Calculated properties

[r2SCAN+rVV10] clean (10-10) facet of GaN, etch step (*N)2(*NH)GaCl → the surface without it + GaCl(g) (GaCl leaving; once the site has reacted with 1 HCl), 0.99 nm² cell (remark: it's only for a move to another site; the saddle covers only part of the step; the saddle may be that of another motion): Ga-N distance at the transition state (a bond that the reaction breaks, shortest of 3) = 2.11 Å, Ga-N distance at the transition state (a bond that the reaction breaks, longest of 3) = 5.14 Å